DFT results

rev-vdW-DF2//r2SCAN+rVV10 gives the reaction In-O-H* + TiCl4 → In-O-TiCl3* + HCl (next cycle's ligand exchange; following O-H* + InMe3 → O-InMe2* + CH4 and then O-InMe2* + H2O → O-InMe(OH)* + CH4 and then O-InMe(OH)* + H2O → O-In(OH)2* + CH4; the grafted In is bonded to one O and one OH of the surface) on α-cristobalite SiO2(101) with 4.9 single silanols per nm² (1.63 nm² cell) (remark: not checked against measurements; other bonds change too; the starting surface has a lower form) a net energy change from isolated reactants to isolated products of -0.38 eV, an energy of reaction with all products still adsorbed, relative to the isolated reactants of -0.68 eV and a ΔE_des (gaseous product) of 0.30 eV.

optB86b-vdW on r2SCAN geometries gives interstitial Nb (Nb_i) diffusion in hafnium diboride (P6/mmm) (remark: not checked against measurements) a migration energy in the (001) plane of 1.65 eV, a barrier to long-range 3D migration of 1.81 eV, an energy of the true interstitial relative to the lowest-energy configuration, in which it occupies a host site of 0.46 eV and an Em for the direct interstitial mechanism, solute never residing on a host site of 1.20 eV.

PBEsol predicts that titanium-doped HfO2, antipolar orthorhombic phase (Pbca), dopant concentration 6.25% of cation sites (epitaxial constraint: polar phase (001), biaxial strain +2%, orientation of lowest energy for this phase, 1 SQS, Hf30Ti2O64) (remark: not checked against measurements) has a min(apc, bpc, cpc) of 4.896 Å, an intermediate edge length of the pseudocubic cell of 5.098 Å and a longest pseudocubic lattice parameter of 5.323 Å.

HSE06 ΔSCF on r2SCAN+rVV10 geometries gives an F atom (in F3Si; bonded to Si, and to Si of the surface) of reacted SiF4 (split into F3Si (on N and Si) and F (on Si)) on clean β-Si3N4(0001) slab (surface coverage 0.67 nm⁻²) (remark: its lab check passed, but had no case like this; the surface is metastable, as it has a lower form; other products may be lower) a binding energy Eb of the fluorine 1s level with respect to the vacuum level of the surface without adsorbates (calibrated to one measured line) of 694.69 eV.

r2SCAN predicts that an In atom (neighbours O at 1.99, 2.01, 2.08 and 2.13 Å; nearest metal Ga at 3.14 Å; 2.59 Å from the defect) at interstitial H (charge +1; as a hydroxyl; nearest metals Ga at 2.5 Å, In at 2.6 Å, In at 2.9 Å, In at 3.0 Å and In at 3.1 Å) in non-crystalline In-Ga oxide of metal composition In:Ga = 3:1 (remark: such values missed their lab check, which had only other elements; a learned potential made the glass) has a C_Q (e²qQ/h) of ¹¹⁵In of -242 MHz and an EFG tensor asymmetry of 0.78.

LDA gives (Ba, W) co-doped monoclinic ZrO2 (P21/c) with 3.12% Ba and 3.12% W on the cation sites (relaxed lattice parameters and positions (zero stress), one Zr30BaWO64 SQS, no configurational averaging) an average low-frequency dielectric constant at constant strain of 20.8, a smallest principal value of εr^S (static) of 17.0, an intermediate principal low-frequency dielectric constant at constant strain, ionic plus electronic of 21.7 and a greatest principal value of the static relative permittivity tensor at zero strain change of 23.7.

ωB97M-V/SMD//B3LYP-D4 gives the cleavage of the Si–Cl bond in the Si(SiH3)3–Cl cluster model of halogen-etched silicon by HF2⁻ in aqueous solution (explicit solvation by 2 further H2O, 1 mol dm⁻³ etchant, by an associative mechanism) (remark: this method missed its lab check; in ωB97M-V/SMD it lies below a neighboring minimum, so is no barrier from that side) a Gibbs free energy of the first transition state (Si-F bond formation) relative to the separated reactants at 25 °C of 13.5 kJ mol⁻¹.

harmonic transition-state theory on RPBE//rev-vdW-DF2 gives the bond-breaking step CH3CH2OH* → CH3CH2O* + H* on chlorine-precovered ruthenium (0001), 5.9 Cl nm⁻² (slab area 1.02 × 10⁻¹⁴ cm² per cell) a log10 of the forward rate coefficient in s⁻¹ at 200 °C of 3.4, a log10 of the forward rate coefficient in s⁻¹ at 300 °C of 5.0, a log10 of the forward rate coefficient in s⁻¹ at 400 °C of 6.2 and a log10 of the reverse reaction rate per site in s⁻¹ at unit coverages and 300 °C of 8.4.

PBE0-D3(BJ)/SMD//B3LYP-D4 gives the aqueous cleavage of the Ge-Ge bond of GeH2(GeH3)-GeH3 (a cluster model of germanium) by water (6 further explicit waters, in pure water, an alternative to the lowest path found, direct path with no adduct) (remark: this method missed its lab check; ωB97M-V's barriers for Ge and SiGe are far above those from measured etch rates) a Δ‡G at 25 °C (greatest increase from the reactants or any preceding local minimum) of 164.9 kJ mol⁻¹.

r2SCAN+rVV10 on rev-vdW-DF2 geometries predicts that an ordered monolayer of the carboxylic acid C13H23F3O2 (R-COOH → RCOO* + ½ H2, R = 12,12,12-trifluorododecyl) on clean RuAl(110) (remark: not checked against measurements; r2SCAN+rVV10's magnetism here may be an artefact; a small difference, which magnifies errors) has an energy change per molecule added on taking the packing density from 3.19 to 3.99 per nm² (negative if energy is released) of -2.4 eV.

ωB97M-V/SMD//B3LYP-D4 gives the wet-chemical oxidation of the Si-H bond in a Si(SiH3)2F-H cluster representing silicon by aqueous ClO⁻ (3 extra explicit H2O, [etchant] = 1 M, multistep oxidation pathway) (remark: this method missed its lab check; the change with temperature is unreliable; only the oxidant's O transfer was searched, and its Cl transfer may be much faster) a Δ‡G at 80 °C (greatest increase from the reactants or any preceding local minimum) of 65.0 kJ mol⁻¹ and a log₁₀(k_TST/s⁻¹) per bond (80 °C, [etchant] = 1 M) of 3.3.

LAK ΔSCF on r2SCAN geometries predicts that a Zn atom (neighbours O at 1.92, 1.95 and 1.99 Å; H at 1.63 Å; nearest metal Zn at 2.80 Å; 1.63 Å from the defect) at an O vacancy holding one H (charge -1; as H on metal; the missing O was bonded to 4 Zn; nearest metals Zn at 1.8 Å, Zn at 1.8 Å, Zn at 2.0 Å, Zn at 2.1 Å and Zn at 2.9 Å) in non-crystalline In-Zn oxide of metal composition In:Zn = 1:2 (remark: not checked against measurements; a learned potential made the glass; it may ionize in a larger cell; metals trap two of the electrons, and in HSE06 such forms are almost never as stable as charge +1; without the cell's charged background, about 0.2 eV higher per unit of positive charge) has a Zn 2p BE shift vs. mean Zn BE of the defect-free film of 0.05 eV.

HSE06 on r2SCAN geometries gives an O atom (bonded to 2 Ga and 1 Zn; 3.21 Å from the defect) at an O vacancy (charge +2; the missing O was bonded to 2 Ga and 1 Zn; nearest metals Ga at 1.8 Å, Zn at 2.5 Å, Ga at 2.6 Å, Ga at 2.7 Å and Ga at 3.4 Å) in non-crystalline Ga-Zn oxide of metal composition Ga:Zn = 1:1 (remark: such values missed their lab check; a learned potential made the glass; includes a lasting rearrangement of the glass) a C_Q(¹⁷O) of 4.74 MHz.

r2SCAN+rVV10 gives the reaction H(g) + NH2* → NH* + H2(g) (abstraction by a radical) at a surface C atom on otherwise H-covered diamond(111) (a neighbouring C bears H, 0.88 nm² cell) a zero-point vibrational contribution to the activation energy out of the adsorbed precursor state of -0.11 eV, a zero-point correction to ETS, with the separated reactants as the zero of energy of -0.06 eV, a zero-point energy correction to the adsorption energy before reaction of 0.05 eV and a ZPE contribution to the overall reaction energy, with reactants and products both at infinite separation of -0.12 eV.

r2SCAN predicts that a Ga atom (bonded to 5 O at 1.87 to 2.07 Å) in a-In–Ga–Zn–O with cation ratio In:Ga:Zn = 4:1:1 (defect-free quenched configuration #6) (remark: such values missed their lab check; a learned potential made the glass) has a quadrupole interaction constant C_Q of the ⁷¹Ga nucleus of -17.7 MHz and an EFG tensor asymmetry of 0.87.

HISS gives a complex of a Si substitutional on Al and the H interstitial in α-aluminum oxide (total magnetic moment 1 μB for q = -1 and 0 μB for q = -2, metastable configuration at q = -1) (remark: it has rearranged away from the named sites; such values missed their lab check) a Franck–Condon relaxation energy in charge state -1 after a vertical transition from charge state -2 of 2.33 eV, a Huang–Rhys factor in charge state -1, starting from the geometry of charge state -2 of 37, a ħω_eff, charge state q = -1, along the -1/-2 configuration coordinate of 58 meV, a Franck–Condon relaxation energy in charge state -2 after a vertical transition from charge state -1 of 2.35 eV, a Huang–Rhys factor in charge state -2, starting from the geometry of charge state -1 of 34 and a ħω_eff, charge state q = -2, along the -1/-2 configuration coordinate of 64 meV.